Q: What does harmonic transition-state theory on optB88-vdW//rev-vdW-DF2 give for the reaction Zr(CH3CH(CH2)CH3)Br3* + H* → ZrBr3* + CH3CH(CH3)CH3* on Al-terminated D023-ZrAl3(110) (remark: the same calculation in rev-vdW-DF2 missed its lab check on barriers)?
A: The log10 of the forward rate constant in s⁻¹ (200 °C, per site at unit coverages) is 5.2, the log10 of the forward rate constant in s⁻¹ (300 °C, per site at unit coverages) is 6.6, the log10 of the forward rate constant in s⁻¹ (400 °C, per site at unit coverages) is 7.6 and the log10 of the backward rate constant in s⁻¹ (300 °C, per site at unit coverages) is 6.6.

Q: What does HSE06//r2SCAN+rVV10 give for the reaction 1/2 I2(g) → I(surface) on I-adsorbed Si(100) (θ = 6.8 I/nm², clean starting surface: p(2×2), buckled dimers) (1.18 nm² slab cell) (remark: r2SCAN+rVV10 missed its lab check on metals)?
A: The mean reaction energy (from zero up to this coverage) is -1.67 eV and the mean reaction energy (from 5.1 per nm² up to this coverage) is -1.39 eV.

Q: What does HSE06 give for a Si dangling bond (backed by three Si, a model of the Pb1 centre) with added CH3 near the interface of Si(001)/Si4O5N2 interface (distance from interface 2 into the Si: 1.1 Å) (remark: one site in one model; shallow levels aren't counted; a lower structure may be missing; its depth differs with its charge)?
A: The stable charge across the gap of Si is 0.00 e.

Task: estimate the r2SCAN ΔSCF on r2SCAN+rVV10 geometries result for a C atom (in C2H6N; bonded to 3 H and N; one of 2 alike) of the adsorbed product of the step ZrCp(NMe2)3 → Zr(C5H5)(NMe2)2* + NMe2* on bare, unpassivated (-111) surface of the monoclinic polymorph of HfO2 (coverage 0.76 × 10¹⁴ cm⁻²) (remark: its lab check passed, but had no case like this; the product may have lower forms).
Answer: core-level C 1s binding energy (from the vacuum level of the adsorbate-free surface, calibrated to one measured line) 290.30 eV

Q: What does r2SCAN give for an O atom (bonded to 3 Ga; 3.24 Å from the defect) at an O vacancy with two H 4.0 and 5.8 Å away (charge +2; as one H on metal and a hydroxyl; the missing O was bonded to 3 Ga; the metals nearest to the vacant site are Ga at 2.1 Å, Ga at 2.2 Å, Ga at 2.6 Å, Ga at 2.8 Å and Ga at 3.0 Å) in amorphous In-Ga-O with In:Ga = 1:5 (remark: not checked against measurements; a learned potential made the glass; includes a lasting rearrangement of the glass; without the cell's charged background, about 0.2 eV higher per unit of positive charge; with the core hole its sign may differ)?
A: The initial-state O 1s binding-energy shift (relative to its element's mean in the defect-free film) is -0.14 eV and the initial-state O 1s binding-energy shift (relative to the same atom without the defect) is -0.17 eV.

Q: What does optB86b-vdW on r2SCAN geometries give for lanthanum diffusion by exchange with a vacancy in Nb in Im-3m, cubic (Nb-site substitutional–vacancy pair, vacancy also on the Nb site) (remark: not checked against measurements)?
A: The migration barrier (in all three dimensions) is 1.43 eV, the top of the highest hop in which the guest moves (above the lowest guest-vacancy pair) is 1.43 eV and the solute-vacancy binding energy (positive if they attract) is 1.28 eV.

Q: What does r2SCAN+rVV10 give for a loss peak (mostly the Si-O stretch of O bonded to Al and Si) in the infrared difference spectrum (after less before, reacting groups only, field normal to the surface, 20 cm-1 line width) of the step Al-O-H* + HfCl4 → Al-O-HfCl3* + HCl (earlier: AlMe3 monomer binds at O-H and loses Me as CH4, then H2O replaces the grafted group's Me with OH, releasing CH4 (twice)) on α-cristobalite SiO2(101) with 4.9 single silanols per nm² (1.6 nm² cell) (remark: not checked against measurements; the product may have lower forms)?
A: The infrared intensity lost (per cell, as that of one line of the same height) is 49 km/mol.

Q: What does optB86b-vdW give for a bilayer of HfSSe (S-Hf-Se from the bottom) on HfS2 sliding from AbC AbC to AbC BcA stacking (sites lettered from the bottom, anions in capitals, strained to a common lattice) (remark: not checked against measurements; sensitive to the choice of valence shells)?
A: The interlayer binding energy (in AbC AbC stacking) is 21.82 meV/Å², the sliding barrier (out of AbC AbC stacking) is 28.24 meV per unit cell, the sliding barrier per area (out of AbC AbC stacking) is 2.461 meV/Å², the sliding barrier (out of AbC BcA stacking) is 3.13 meV per unit cell and the peak interlayer shear stress (out of AbC AbC stacking) is 463 MPa.